Computed values

K₃BS₃ (P2₁/c), (101̄) facet, outermost layer K, subsurface KS; r2SCAN+rVV10; calculated surface electronic gap: 2.66 eV
CaYCuS3 (Cmcm), (011) surface, ending in Cu over S; r²SCAN; occupied surface-state energy referenced to the valence band top: 0.96 eV; direction-averaged surface stress (tensile positive): 0.2 N/m
anatase TiO₂, beryllium hopping between interstitial positions, +2 charge state; HSE; migration barrier for 3D percolation: 1.23 eV
scheelite-type WCaO₄, (001) facet, outermost layer 2 O, subsurface CaW, from the bulk band edges; HSE; VBM depth below vacuum: 8.69 eV
rock-salt HgSe (Fm-3m), (110) surface, ending in half a plane of HgSe over HgSe; r²SCAN; direction-averaged surface stress (tensile positive): 0.2 N/m
low quartz (SiO₂), Al_Si–Hᵢ pair; HSE (remark: Al_Si–H_i(-2) is lower with its parts further apart); pair binding energy (Al_Si′ + Hᵢ′ -> (Al_Si-Hᵢ)′′, energy cost of separating the pair): -1.08 eV
Zn₇MgSe₈ (F4̄3m), Zn_Se, site 16e at 0.63 0.63 0.63; r2SCAN with HSE06 band edges; number of unpaired electrons (q = +2): 0.00; number of unpaired electrons (q = +1): 1; number of unpaired electrons (q = 0): 0.00; number of unpaired electrons (q = -1): 1
MnGd₃I₃ (P2₁/m), (101̄) facet, outermost layer I, subsurface I and Gd; r2SCAN+rVV10; atom-projected moment m of the Gd atoms closest to the surface: 7.40 μ_B; atom-projected moment m of the Mn atoms closest to the surface: 3.43 μ_B
wolframite-type ScNbO4 (P2/c), W on Nb's site; DD-RSH-CAM; emission linewidth at room temperature for hole capture by the 0 charge state: 0.76 eV
monoclinic HfO2 (P21/c), Ca on Hf's site next to Lu on Hf's site; PBE0; pair binding energy (Ca_Hf′′ + Lu_Hf′ -> (Ca_Hf-Lu_Hf)′′′, energy cost of separating the pair): -0.38 eV
aragonite-type SrCO₃, Cuᵢ, in the growth that favours it most; r2SCAN with HSE06 band edges; formation energy with the Fermi level at midgap: 2.71 eV
PtSbSe₄ (C2/m); r2SCAN+rVV10; bandgap calculated with spin–orbit coupling (SOC): 0.00 eV
α-V₂Sr₂O₇, (100) facet, outermost layer 2 O, subsurface O, from the bulk band edges; r²SCAN; VBM depth below vacuum: 7.82 eV
BeCd₂O₃ (Cmc2₁), Li_Cd; r2SCAN with HSE06 band edges; (0/-) CTL above the VBM: 0.71 eV; (0/-) CTL below the CBM: 1.44 eV
As1.5Ni0.5Se3 (P21/c), random alloy; r2SCAN+rVV10 (remark: The cell didn't keep the structure that is given, since its atoms moved up to 0.9 Å from their sites, so its values are those of a distorted form); average As–Se bond length: 2.52 Å; average Ni–Se bond length: 2.39 Å
Mg₄Bi₂O₉ (P3̄c1), Biᵢ; DD-RSH-CAM (remark: further charges may be stable); (2+/+) CTL above the VBM: 3.34 eV; (2+/+) CTL below the CBM: 0.66 eV; (+/0) CTL above the VBM: 3.96 eV; (+/0) CTL below the CBM: 0.04 eV